formula	space group	functional	result
GaZn3	R-3m	HSE06 hybrid DFT	calculated band gap 0.0 eV
Ti4RhCu3	P4mm	r2SCAN meta-GGA	softest optical mode frequency at q = 0 (negative if unstable) 61.02 cm^-1